We ran rev-vdW-DF2 on orthorhombic SiMoN₂Cl₄ (space group Amm2, orthorhombic) and found that its hole mass (harmonic mean over directions) is 1.277 m_e.